Calculated properties

Within HSE06, ordered Mg₀.₅Hg₀.₅Se (P-4m2) is found to have a calculated min. direct gap of 1.498 eV.
MgS (R3m) was studied in DD-RSH-CAM, where its calculated min. direct gap equals 5.520 eV.
Ca₂S₃Sr (P-3m1) was studied in optB88-vdW, where its formation energy per atom equals -2.56 eV/atom.
CGeSi₂ (P-4m2) (-1.5% uniaxial strain along [100]) was studied in r2SCAN, where its near-Fermi-level density of states (DOS, window half-width ≈ 0.2 eV) equals 0.060 states/eV per atom, its strain energy Es equals 2.405 meV atom⁻¹ and its σ (uniaxial, tension positive) equals -3.159 GPa.
CdN₂Si (I-42d) was studied in r²SCAN+D3(BJ)-ATM, where its calculated bandgap energy equals 2.23 eV.
EuOH (R-3m) (-1.5% biaxial strain in the (0001) plane) was studied in PBEsol+SOC, where its largest on-site spin moment equals 6.019 Bohr magnetons and its largest absolute orbital contribution to an atom's magnetic moment equals 0.853 Bohr magnetons.
Within r2SCAN, BaNi₂P₂ (I4/mmm) (at 1.5 GPa) is found to have a lowest ω_opt(Γ) (< 0 if imaginary) of 101.4 cm^-1.
AsGa₄NP₂ (I-42m) was studied in PBEsol, where its formation energy per atom equals -0.34 eV/atom.
Within PBEsol, Al₃TaW₂ (Cmmm) is found to have a lowest ω_opt(Γ) (< 0 if imaginary) of 82.65 cm^-1.
Within PBEsol, ordered Cu₂HgSi₀.₅Ge₀.₅S₄ (Pm) is found to have a calculated min. direct gap of 0.296 eV.
Cl₂CrO₂Sr₂ (I4/mmm) (on the lattice of Sr2CoO2Cl2) was studied in SevenNet-l3i5 (machine-learned potential), where its lowest ω_opt(Γ) (< 0 if imaginary) equals 82.78 cm^-1.
Co4HfTaSi4 (Cmmm) was studied in mBEEF, where its formation energy per atom equals -0.57 eV/atom.